Computed values

MgO, B dopant on a Mg site next to a Li dopant on a Mg site, charge 0, Cs symmetry, local vibrational mode: the 4th highest of 4 by r2SCAN (remark: its lab check passed, but had no case like this) → harmonic vibrational frequency 751 cm⁻¹, ω$_{harm}$ (defect B: ¹¹B → ¹⁰B) 772 cm⁻¹
adsorbed H$_2$ on Ru(10-15) bearing 1.8 preadsorbed 2,3-dimethylbutadiene (dmbd) molecules per nm², 1.69 nm² cell, dmbd: 2,3-dimethylbutadiene by optB88-vdW//rev-vdW-DF2 (remark: the same calculation in rev-vdW-DF2 missed its lab check on clean surfaces; an adsorbed state may be short-lived; it may split as it lands) → adsorption energy E$_{ads}$ (negative = bound) -0.48 eV
(111)-oriented silicon passivated with one hydrogen atom on each topmost atom, ordered monolayer of the alkene C9H10 (Si-H* + R-CH=CH2 → Si-CH2CH2R*, R = benzyl), Γ = 3.13 molecules nm⁻², 2/cell by optB88-vdW on rev-vdW-DF2 geometries (remark: this kind of calculation missed its lab check; such changes were mostly too negative) → ΔΦ (vacuum level shift, no band bending) -0.45 eV
α-Al2O3 (R-3c), Si on Al's site next to Si on Al's site, charge +1, spin 1/2, about C1 symmetry, nucleus: Al with 6 O at 1.84 to 1.98 Å, 3.36 Å from the atom with the most spin by r²SCAN on HSE06 geometries (remark: this charge is never the stable one) → ²⁷Al quadrupolar coupling constant 2.65 MHz, site spin magnetisation (Voronoi-cell integration) 0.005 electrons
an O vacancy with added H near the interface of amorphous HfO2 on amorphous SiO2, 2.0 Å into the amorphous HfO2 from interface 1 by HSE06 (remark: one site in one model; a metastable level; includes a wider rearrangement of the stack; this method missed its lab check) → thermodynamic charge-state transition energy (0/-1) measured from the valence band top of amorphous HfO$_2$ 4.27 eV
C_O + H near the interface of amorphous HfO$_2$ on amorphous InGa$_3$Zn$_2$O$_8$, at a depth of 1.9 Å in amorphous InGa$_3$Zn$_2$O$_8$ from interface 1 by HSE06 (remark: one site in one model; includes a wider rearrangement of the stack; an unsure charge correction; the passivant doesn't stay bonded at the defect; not checked against measurements) → ΔE$_{pass}$ relative to H$_2$ molecules, E$_F$ at mid-gap of a-InGa$_3$Zn$_2$O$_8$ (negative = exothermic) -1.73 eV
amorphous indium gallium zinc oxide with an atomic ratio of In:Ga:Zn = 2:3:1, Ga atom (bonded to 4 O; 3.34 Å from the defect) at interstitial H (charge +1; as a hydroxyl; nearest metals Ga at 2.5 Å, Ga at 2.6 Å, Ga at 2.6 Å, Zn at 2.7 Å and In at 2.8 Å) by LAK on r²SCAN geometries (remark: such values missed their lab check; a learned potential made the glass; the sign means little, as η is near 1) → C_Q (e²qQ/h) of ⁷¹Ga -14.3 MHz
TiC (#225), vacancy-assisted Pd migration, substitutional on the C site, paired with V_C by r2SCAN (remark: not checked against measurements; activation energies built on it missed their lab check) → E$_m$ (3D) 2.77 eV, energy of the highest solute–vacancy exchange transition state above the lowest-energy solute–vacancy pair 0.84 eV
4H-SiC (#186), Mg dopant on a Si site next to Si on the C site, 4H polytype, charge +1, spin 1/2, on the hexagonal site of Si and the quasi-cubic site of C, about Cs symmetry, nucleus: Si with 3 C at 1.87 to 1.90 Å and 1 Si at 2.30 Å, 2.3 Å from the atom with the most spin by r²SCAN on HSE06 geometries (remark: this charge is never the stable one) → site spin magnetisation (Voronoi-cell integration) 0.006 electrons
a 4-atom Fe cluster on bare AlN(10-10), lowest form found, unreacted with the surface by PBEsol (remark: the same calculation in r2SCAN+rVV10 missed its lab check; the flat form isn't level) → energy released per atom when isolated adatoms aggregate into the cluster (positive if exothermic) 1.06 eV, reaction energy for cluster(N) → cluster(N−1) + isolated adatom, all adsorbed 1.67 eV, energy per atom relative to the bulk metal 1.64 eV, per-atom atomization energy of the supported cluster, to free atoms and the bare surface 4.01 eV, dissociation energy into adsorbed 2-atom and 2-atom clusters 1.18 eV
amorphous Si$_3$N$_4$ with 4.3 NH$_2$/nm² and 4.3 NH/nm², band of the antisymmetric N-H stretch of NH2 bonded to Si (the lower in wavenumber of 2 such; one mode per cell) at the reacting site after the step N-H* + SiMe3(NMe2) → N-SiMe3* + HNMe2, in-plane cell area of 1.2 nm² by r²SCAN+rVV10 (remark: one small patch, and a learned potential made the glass; the product may have lower forms) → mean length of the bonds involved in the stretch 1.015 Å, interatomic force constant along the bond axis, from the Cartesian Hessian 40.8 eV/Å²
hydroxylated m-HfO$_2$(-111) (2.3 terminal OH and 2.3 μ-OH per nm²), band of the skeletal bend at CH bonded to two C and Ru (mixed with the antisymmetric Ru-C stretch of CH bonded to two C and Ru; 2 modes per cell) at the reacting site after the step O-H* + RuCp2 → O-Ru(C5H5)* + CpH, in-plane cell area of 1.3 nm² by PBEsol (remark: such values missed their lab check in r2SCAN+rVV10; the product may have lower forms) → harmonic band position averaged over modes with intensities as weights 586 cm⁻¹
Mo (Im-3m), C-N pair (interstitial C and interstitial N), 108-site supercell, 2.85 Å apart, sharing 2 host neighbours, C beside 6 Mo, N beside 6 Mo by r2SCAN → relaxation volume difference ΔΩ$_{rel}$ (pair minus sum of isolated defects) -0.8 Å³, maximum host-atom displacement 0.41 Å, net Bader charge of carbon -1.47 e, d$_{min}$(C-Mo) 1.97 Å, net Bader charge of nitrogen -1.49 e, d$_{min}$(N-Mo) 1.96 Å
the aqueous reaction H2O + Al(OH)2(NHAlF2(H2O))(H2O) → Al(OH)2(NH2)(H2O) + AlF2(OH)(H2O), undissociated molecules at 1 mol/L in pure water, no explicit solvent by ωB97M-V/SMD//B3LYP-D4 (remark: checked against only a few measurements) → reaction Gibbs energy Δ$_r$G at 25 °C -31.4 kJ mol⁻¹, change in electronic energy on reaction -9.1 kJ mol⁻¹
SiO$_2$/4H-SiC(1-100) stack, C on Si's site (charge -1; spin moment 1 μB; 2.3 Å into the 4H-SiC from the interface; nearest its centre are C at 0.0 Å, C at 1.6 Å and C at 1.6 Å) in a stack by PBEsol on HSE06 geometries (remark: atoms' shifts narrowly missed their lab check; one small model of the interface) → initial-state Si 2p core-level shift (CLS) in binding energy due to the defect for a single atom at 3.0 Å from its centre (lower in value of 2 inequivalent sites there) -0.35 eV, defect-induced Si 2p core-level binding energy shift (initial-state approximation, mean of 2 atoms at 3.0 Å from the defect centre, higher-valued of 2 groups there) -0.28 eV, initial-state O 1s XPS shift produced by the defect at a single atomic site 3.1 Å from its center -0.46 eV, average initial-state C 1s BE shift due to the defect for 2 atoms 3.2 Å from its center -0.42 eV, initial-state Si 2p XPS shift produced by the defect at a single atomic site 3.2 Å from its center -0.19 eV
ordered Mg$_{0.75}$Cd$_{0.25}$Te (#215), interstitial P, atomically ordered alloy by HSE06 (remark: a lower state may be missing; this method missed its lab check) → lowest stable defect charge state -1 e